Simulation summary

crystal & case & method & remark & result \\
\hline
the reaction BH2Br* → BHBr* + H* on Mo(321) & - & optB88-vdW//rev-vdW-DF2 & the same calculation in rev-vdW-DF2 missed its lab check & activation energy (E$_{a}$) relative to the adsorbed reactant state 0.63 eV; E$_{TS}$ − E(gas-phase reactant) -2.17 eV \\
acac-release step BH$_{2}$OC(CH$_{3}$)(CHC(CH$_{3}$)(O))* ⟶ acac* + BH$_{2}$* at the Rh(211) surface & acac: acetylacetonate & r2SCAN+rVV10//rev-vdW-DF2 & the same calculation in rev-vdW-DF2 missed its lab check; the slab's lower magnetic state isn't used & activation energy (E$_{a}$) relative to the adsorbed reactant state 0.91 eV; E$_{TS}$ − E(gas-phase reactant) -2.31 eV \\
dissociation of adsorbed CH$_{3}$C(O)$_{2}$CHC(CH$_{3}$)O into adsorbed acetylacetonate and adsorbed O on Cu(111) & acac: acetylacetonate & r2SCAN+rVV10//rev-vdW-DF2 & the same calculation in rev-vdW-DF2 missed its lab check & activation energy (E$_{a}$) relative to the adsorbed reactant state 0.32 eV \\
H–I bond scission of HI* to H* + I* over the Si termination of Mo$_{3}$Si(110) & - & RPBE//rev-vdW-DF2 & - & activation energy (E$_{a}$) relative to the adsorbed reactant state 0.12 eV; E$_{TS}$ − E(gas-phase reactant) 0.10 eV \\
cyclo[C(CHCH)CHCHCHCH]* + * → cyclo[C(CHC)CHCHCHCH]* + H* over Ru(0001) & - & rev-vdW-DF2 & this method missed its lab check & activation energy (E$_{a}$) relative to the adsorbed reactant state 0.36 eV \\
formation of CH$_{2}$CHCHC* and an adsorbed hydrogen atom from CH$_{3}$CHCHC* on silicon-terminated C49-type TiSi$_{2}$(021) (Miller indices for a < c < b) & - & RPBE//rev-vdW-DF2 & - & activation energy (E$_{a}$) relative to the adsorbed reactant state 1.35 eV \\
elementary step CHCHO* + * → HCO* + CH* on W(110) & - & rev-vdW-DF2 & this method missed its lab check & activation energy (E$_{a}$) relative to the adsorbed reactant state 0.62 eV \\
the reaction Cu(iPr-amd)* → Cu(CH3CH(CH2)NC(CH3)NCH(CH3)CH3)* + H* on Al-terminated θ-CuAl2(001) precovered with 3.8 CH3 per nm² & 1.83 nm² cell, iPr-amd: N,N'-diisopropylacetamidinate & optB88-vdW//rev-vdW-DF2 & the same calculation in rev-vdW-DF2 missed its lab check on clean surfaces' barriers; the surface itself rearranges; the layer rearranges into a lower form than its reference; the search may have missed a lower arrangement of the layer & activation energy (E$_{a}$) relative to the adsorbed reactant state 1.90 eV \\
the reaction CHNH2* → NH2* + CH* on N/Ti-terminated TiN(100) & - & r2SCAN+rVV10//rev-vdW-DF2 & the same calculation in rev-vdW-DF2 missed its lab check & activation energy (E$_{a}$) relative to the adsorbed reactant state 0.96 eV \\
elementary step cyclo[CH$_{2}$CH$_{2}$CH$_{2}$CH$_{2}$CH]* → cyclo[CH$_{2}$CH$_{2}$CH$_{2}$CHCH]* + H* on the Co/Si-terminated CoSi(100) surface & - & rev-vdW-DF2 & this method missed its lab check & activation energy (E$_{a}$) relative to the adsorbed reactant state 0.52 eV \\
NH$_{2}$NH* dissociation to NH$_{2}$N* + H* at the (211) surface of iridium & - & rev-vdW-DF2 & this method missed its lab check & activation energy (E$_{a}$) relative to the adsorbed reactant state 1.16 eV \\
reaction Ti(N(CH3)2)2Cl2* → Ti(N(CH3)2)2Cl* + Cl* on Al-terminated γ-TiAl(110) & - & r2SCAN+rVV10//rev-vdW-DF2 & the same calculation in rev-vdW-DF2 missed its lab check; the slab's lower magnetic state isn't used & activation energy (E$_{a}$) relative to the adsorbed reactant state 0.64 eV; E$_{TS}$ − E(gas-phase reactant) -1.87 eV \\
decomposition of surface-bound Ta(C$_{2}$H$_{5}$)Cl$_{4}$ to surface-bound TaCl$_{4}$ and C$_{2}$H$_{5}$ on aluminum-terminated Al$_{3}$Ta(110) & - & rev-vdW-DF2 & this method missed its lab check & activation energy (E$_{a}$) relative to the adsorbed reactant state 0.40 eV \\
reaction cyclo[CCHCHCHCH]* → cyclo[CCCHCHCH]* + H* on Al/Sc-terminated Al3Sc(111) precovered with 13.8 Al per nm² & lateral cell area: 1.16 nm² & RPBE//rev-vdW-DF2 & - & activation energy (E$_{a}$) relative to the adsorbed reactant state 1.07 eV; difference in gas-referenced transition-state energy between the covered and clean surfaces (covered − clean) 0.20 eV \\
bond scission step SiCl$_{3}$N(C(CH$_{3}$)(NCH$_{3}$))(CH$_{3}$)* → SiCl$_{2}$N(C(CH$_{3}$)(NCH$_{3}$))(CH$_{3}$)* + Cl* on the Si termination of NiSi$_{2}$(111) & - & r2SCAN+rVV10//rev-vdW-DF2 & the same calculation in rev-vdW-DF2 missed its lab check; a lower, chelated state may have been missed; the saddle is mainly another motion than the bond's breaking & activation energy (E$_{a}$) relative to the adsorbed reactant state 0.34 eV \\
reaction Ru(Me-amd)* → Ru* + Me-amd* on Al-terminated RuAl(100) & Me-amd: N,N'-dimethylacetamidinate & r2SCAN+rVV10//rev-vdW-DF2 & the same calculation in rev-vdW-DF2 missed its lab check & activation energy (E$_{a}$) relative to the adsorbed reactant state 0.59 eV \\
elementary step Mo(NH$_{2}$)I$_{2}$* → Mo(NH)I$_{2}$* + H* on β-Mo$_{2}$N(001) (Mo/N termination) & - & rev-vdW-DF2 & this method missed its lab check; the program warned about an electronic state & activation energy (E$_{a}$) relative to the adsorbed reactant state 1.40 eV \\
reaction SiCl2N(C(CH3)(NCH3))(CH3)* → Me-amd* + SiCl2* on Sc/Si-terminated ScSi(010) (axes c < a < b) & Me-amd: N,N'-dimethylacetamidinate & rev-vdW-DF2 & this method missed its lab check; the program warned about an electronic state; further bonds break past the saddle & activation energy (E$_{a}$) relative to the adsorbed reactant state 0.19 eV \\
surface reaction cyclo[C(CH$_{3}$)(SiCl)CHCHCHCH](ads) → cyclo[C(CH$_{3}$)(Si)CHCHCHCH](ads) + Cl(ads) on PtSi(011) (Si termination, b < a < c setting) & - & r2SCAN+rVV10//rev-vdW-DF2 & the same calculation in rev-vdW-DF2 missed its lab check; the surface itself rearranges & activation energy (E$_{a}$) relative to the adsorbed reactant state 0.31 eV \\
elementary step CH$_{3}$CH(CH$_{3}$)NH$_{2}$* → CH$_{3}$CH(CH$_{3}$)NH* + H* at the Ni/Si-terminated (111) surface of NiSi & - & r2SCAN+rVV10//rev-vdW-DF2 & the same calculation in rev-vdW-DF2 missed its lab check & activation energy (E$_{a}$) relative to the adsorbed reactant state 0.85 eV; E$_{TS}$ − E(gas-phase reactant) -0.95 eV \\
CHNH$_{2}$(ads) → NH$_{2}$(ads) + CH(ads) on RhSi(011) with Si termination, MnP structure type, axes b < a < c & - & rev-vdW-DF2 & this method missed its lab check & activation energy (E$_{a}$) relative to the adsorbed reactant state 0.90 eV \\
MoCl$_{4}$(a) → MoCl$_{3}$(a) + Cl(a) on the Si-terminated (112) face of the tetragonal polymorph of MoSi$_{2}$ & - & RPBE//rev-vdW-DF2 & the barrier may be too low, as DFT didn't follow the whole path; it probably has a faster way to split; the top lies below the separated reactants or products & activation energy (E$_{a}$) relative to the adsorbed reactant state -0.06 eV; E$_{TS}$ − E(gas-phase reactant) -1.21 eV \\